First-principles data

compound & space group & theory & result \\
\hline
MgMnTa$_{2}$Se$_{6}$ & P3, No. 143 & r2SCAN+rVV10 & ρ$_{calc}$ 6.96 g cm⁻³; energy relative to competing phases 46 meV atom⁻¹; total DOS at the Fermi energy 0.36 per eV per atom \\
CuIn$_{2}$WO$_{4}$ & P$\bar{1}$, No. 2 & r²SCAN & ρ$_{calc}$ 8.11 g cm⁻³; energy relative to competing phases 76 meV atom⁻¹; cohesive energy (E$_{coh}$) 5.01 eV atom⁻¹; total DOS at the Fermi energy 0.09 per eV per atom \\